Calculated properties

compound, symmetry, functional, result
Li2SbBS4, Pmn21, DFT-r2SCAN, convex hull distance ΔE_hull 58 meV per atom; E_coh per atom 3.76 eV/atom; density 3.00 g cm⁻³; formation energy with SOC -0.793 eV/atom
Mo1 O6 Tm2, "C2/c, No. 15", DFT-r2SCAN, formation energy per atom -3.3 eV/atom
Cs1 La1 S1 Te1, "R3m, No. 160", r2SCAN+rVV10, effective mass of electrons 0.59 m_e
Mn1 Nb2 Ti3, "P21/m, No. 11", DFT-r2SCAN, magnetization M 0.1 μ_B/atom
Rh1 Sc1 Zr2, "I4/mmm, No. 139", DFT-r2SCAN, V_zz at the Sc nucleus 0.42 ×10²¹ V/m²; EFG asymmetry parameter η at the Sc site 0.00; magnitude of C_Q(Sc) 2.26 MHz; highest pure quadrupole resonance frequency of scandium 0.484 MHz; V_zz at the Rh nucleus -1.28 ×10²¹ V/m²; EFG asymmetry parameter η at the Rh site 0.00
Al6 Mg1 Sc5, "Immm, No. 71", DFT-r2SCAN, C11 174 GPa; C12 72.3 GPa; C13 -13.0 GPa; C22 86.2 GPa; C23 71.3 GPa; C33 177 GPa
O3 Se1 Sr1, "P21/m, No. 11", DFT-r2SCAN, C11 121 GPa; C12 46.1 GPa; C13 34.6 GPa; C22 113 GPa; C23 24.1 GPa; C33 102 GPa
Ti1 Zn5 Zr2, "I4/mmm, No. 139", DFT-r2SCAN, lightness in the CIE L*a*b* color space 77; a* 2; CIE b* 2; C* 3
MnPd2Au6, C2/m, DFT-r2SCAN, Bader partial charge averaged over Mn sites 1.08 e; Bader partial charge averaged over Pd sites -0.06 e; Bader partial charge averaged over Au sites -0.16 e
O24 P6 Sb1 Ti3 V2, "R3, No. 146", r2SCAN+U, depth of the opposite-spin VBM below the overall VBM 0.27 eV; E_CBM(opposite spin) − E_CBM 0.04 eV
B3 Ca4 O10 Sm1, "Cm, No. 8", DFT-r2SCAN, energy offset between the first and second valence bands 0.16 eV
I12 V2 W1, "C2/m, No. 12", DFT-r2SCAN, mean atomic spin moment of vanadium including its induced spin density 2 Bohr magnetons